compound; case; functional; remark; result
dissociation of adsorbed MoO2Br2 into adsorbed MoOBr2 and O on C2H5-precovered Mo(110) (3.6 C2H5 per nm²); 1.12 nm² cell; r2SCAN+rVV10//rev-vdW-DF2; "the same calculation in rev-vdW-DF2 missed its lab check on clean surfaces' barriers; the layer rearranges into a higher form than its reference, and a lower one may exist"; "energy of the transition state relative to the gas-phase reactant -5.26 eV; energy of the transition state less that on the clean surface, both relative to the gas 0.45 eV"
dissociation of adsorbed NH3 into adsorbed NH2 and H on CH-precovered Ru(0001) (9.8 CH per nm²); 1.02 nm² cell; optB88-vdW//rev-vdW-DF2; "the same calculation in rev-vdW-DF2 missed its lab check on clean surfaces' barriers; the barrier may be too high, as the path starts above the reactants' lowest state; any barrier to entering the layer is left out"; energy of the transition state relative to the gas-phase reactant 0.28 eV